DFT results

Task: estimate the r2SCAN+rVV10 result for a free-standing (010) slab of polar orthorhombic (Pca21) Hf0.5Zr0.5O2 with 6 cation layers (polar along c, Hf and Zr ordered in alternate layers, after adsorption of 1 H2O on each face of the 27 Å² cell) (remark: not checked against measurements).
Answer: surface stress fxx (x along the 5.06 Å cell edge, tensile > 0) -2.61 N/m, surface stress component perpendicular to the 5.06 Å axis (positive in tension) 0.98 N/m and absolute value of the shear surface stress τxy with x parallel to the 5.06 Å lattice vector 0.18 N/m

Q: What does HSE06 on r2SCAN geometries give for an H atom (neighbours Ga at 1.62 Å (which has 3 O), In at 2.01 Å (4 O); nearest O at 2.51 and 2.69 Å) at an O vacancy holding one H (charge 0; as H on metal; the missing O was bonded to 1 In, 1 Ga and 1 Zn; nearest metals Ga at 1.8 Å, In at 2.1 Å, Zn at 2.5 Å, Ga at 2.9 Å and Zn at 3.1 Å) in non-crystalline In–Ga–Zn oxide with [In]:[Ga]:[Zn] = 1:2:1 (remark: a learned potential made the glass; it may ionize in a larger cell; this form is never the stable one in HSE06)?
A: The spin-up minus spin-down s-electron count in the atomic PAW sphere is 0.011 electrons.